formula & system & functional & remark & result \\
\hline
β-Ga$_2$O$_3$ (010) surface without adsorbates & surface Ga atom (bonded to 3 O, and to Cl of the adsorbate; 0.2 Å below the adsorbate-free surface's top heavy atom; one of 2 alike) beside reacted AlCl3 (split into AlCl2 (on Ga and O) and Cl (on Ga)), coverage 0.73 per nm² & HSE06 ΔSCF on r2SCAN+rVV10 geometries & its lab check passed, but had no case like this; the surface is metastable, as it has a lower form; its calibration, in a metal, may not carry over; other products may be lower & Ga 2p3/2 BE (vs. E$_{vac}$ of the adsorbate-free surface, one-point calibration to experiment) 1123.33 eV \\
hydroxylated rutile SnO2(110), with 4.7 terminal OH and 4.7 bridging OH per nm² & Ga atom (in CH4GaO; bonded to O and C, and to 2 O of the surface) of the adsorbed product of the step O-GaMe2* + H2O → O-GaMe(OH)* + CH4 (earlier: GaMe3 binds at O-H and loses Me as CH4), coverage 0.78 per nm² & r2SCAN ΔSCF on r2SCAN+rVV10 geometries & its lab check passed, but had no case like this; its calibration, in a metal, may not carry over; the product may have lower forms & Ga 2p3/2 BE (vs. E$_{vac}$ of the adsorbate-free surface, one-point calibration to experiment) 1122.87 eV \\
amorphous InGaZnO$_4$ surface with OH at an areal density of 6.9 nm⁻² & surface Ga atom (bonded to 3 O, and to N of the adsorbate; 1.5 Å below the adsorbate-free surface's top heavy atom) beside the adsorbed product of the step O-SnMe(NMe2)2* + H2O → O-SnMe(NMe2)(OH)* + HNMe2 (earlier: SnMe(NMe2)3 binds at O-H and loses NMe2 as HNMe2), coverage 0.86 per nm² & HSE06 ΔSCF on r2SCAN+rVV10 geometries & its lab check passed, but had no case like this; one small patch, and a learned potential made the glass; the surface is metastable, as it has a lower form; its calibration, in a metal, may not carry over; the product may have lower forms & Ga 2p3/2 BE (vs. E$_{vac}$ of the adsorbate-free surface, one-point calibration to experiment) 1122.42 eV \\
clean (110) surface of In$_{0.5}$Ga$_{0.5}$As & surface Ga atom (bonded to 3 As, and to O of the adsorbate; 0.6 Å below the adsorbate-free surface's top heavy atom) beside intact adsorbed acetylacetone (enol), coverage 0.69 per nm² & r2SCAN ΔSCF on r2SCAN+rVV10 geometries & its lab check passed, but had no case like this; the alloy is an ordered stand-in; its calibration, in a metal, may not carry over & Ga 2p3/2 BE (vs. E$_{vac}$ of the adsorbate-free surface, one-point calibration to experiment) 1121.96 eV \\
clean (110) surface of GaAs & surface Ga atom (bonded to 3 As, and to C of the adsorbate; 0.3 Å below the adsorbate-free surface's top heavy atom) beside intact adsorbed hexafluorobutadiene, coverage 0.74 per nm² & HSE06 ΔSCF on r2SCAN+rVV10 geometries & its lab check passed, but had no case like this; its calibration, in a metal, may not carry over & Ga 2p3/2 BE (vs. E$_{vac}$ of the adsorbate-free surface, one-point calibration to experiment) 1121.72 eV \\
Ru(0001), with a quarter layer of O in hcp hollows (2×2) & Ga atom (bonded to 3 Cl, and to O of the surface) of intact adsorbed GaCl3, coverage 0.99 per nm² & RPBE ΔSCF on r2SCAN+rVV10 geometries & its lab check passed, but had no case like this; its calibration, in a metal, may not carry over; at best metastable, as a reacted form is lower & Ga 2p3/2 binding energy (referenced to the Fermi level, calibrated to one measured line) 1117.76 eV \\
clean (10$\bar{1}$0) surface of GaN & surface Ga atom (bonded to 3 N, and to C of the adsorbate; 0.1 Å above the adsorbate-free surface's top heavy atom; one of 2 alike) beside reacted AlEt3 (split into C2H5Al (on Ga and N) and 2 × C2H5 (on Ga)), coverage 1.01 per nm² & HSE06 ΔSCF on r2SCAN+rVV10 geometries & its lab check passed, but had no case like this; its calibration, in a metal, may not carry over; other products may be lower & Ga 2p3/2 BE (vs. E$_{vac}$ of the adsorbate-free surface, one-point calibration to experiment) 1121.49 eV \\
(101) face of alpha-cristobalite SiO$_2$ carrying 4.9 hydroxyls per square nanometre as single silanols & Ga atom (bonded to 4 Cl) of intact adsorbed Ga2Cl6, coverage 0.61 per nm² & PBEsol ΔSCF on r2SCAN+rVV10 geometries & its lab check passed, but had no case like this; partly dissociated, with a bond stretched by over 18%; its calibration, in a metal, may not carry over & Ga 2p3/2 BE (vs. E$_{vac}$ of the adsorbate-free surface, one-point calibration to experiment) 1124.50 eV \\